{"formula": "iron gallium silicide (Fe₅Ga₂Si)", "sg": "I4/mmm", "case": "(001) surface plane, terminated by Ga over 2 Fe", "xc": "DFT-r2SCAN", "isotropic surface stress f (tensile positive) [N/m]": 1.7}